At the DFT (PBEsol) level, rutile NbO2 in P42/mnm (on the lattice of MoO2) shows an electronic DOS in a window of about ±0.2 eV centered on the Fermi energy of 0.755 states/eV per atom.